BeSnF4 [Pnma] by r2SCAN+rVV10 -> volume 13.6 Å³ per atom
B6 Ba2 Ir6 Na3 (001) surface [I4/mmm, no. 139] by r2SCAN+rVV10 -> surface energy 0.28 J/m²
Bi6 Co5 Zr6 [Pmm2, no. 25] by DFT-r2SCAN -> magnetic moment 0.00 μB per atom
Al1 La1 O6 W1 [P-31c, no. 163] by DFT-r2SCAN -> magnetic moment 0.00 μB per atom
Li6TlSn8Br24 [C2] by HSEsol -> volume 31.6 Å³ per atom
B6 O12 U1 [R-3, no. 148] by DFT-r2SCAN -> density 2.85 g/cm³, energy above competing phases 98 meV/atom, cohesive energy 6.64 eV/atom
Be1 Ga2 O4 [Cc, no. 9] by DFT-r2SCAN -> density 4.52 g/cm³, energy above competing phases 33 meV/atom, cohesive energy 5.29 eV/atom
Br1 C4 Nb1 Sc4 [R-3m, no. 166] by DFT-r2SCAN -> formation energy -0.90 eV per atom